Simulation summary

* tetragonal MgAu₂Zn in P4/mmm, tetragonal: HSE06 density of states within about 0.2 eV of the Fermi level 0.202 states/eV per atom
* HfZrSe2Te2 in P-3m1, +0.5% biaxial strain in the (0001) plane: HSE06+D3(BJ) density of states within about 0.2 eV of the Fermi level 0.173 states/eV per atom, energy relative to the unstrained cell 0.623 meV/atom, mean in-plane stress, positive in tension 0.568 GPa
* monoclinic Sc₂Te₂Se in Cc, monoclinic, +4.5% shear strain between [010] and [001]: HSE06 mean distance to the nearest neighbour 2.771 Å, shortest distance from Sc to its first shell of neighbours 2.683 Å, longest distance from Sc to its first shell of neighbours 3.110 Å
* trigonal AuGeBi in P3m1, trigonal: HSE06 bulk modulus 43 GPa
* orthorhombic MgSn₅ in Cmmm, orthorhombic: PET-OMat-S (machine-learned potential) bulk modulus 42 GPa
* rhombohedral Ta₂Fe₃Mn in R3̄m, rhombohedral: HSEsol density of states within about 0.2 eV of the Fermi level 0.503 states/eV per atom, spin polarisation near the Fermi level 59.25 %, largest spin moment on one atom 3.152 μB
* BaNb2O6 in P4/mmm: r2SCAN (remark: doubtful) hole mass (harmonic mean over directions) 1.400 m_e
* hexagonal MgZnO₂ in P6̄m2, hexagonal, +2.4% uniaxial strain along [1-100]: r2SCAN mean transverse strain -0.942 %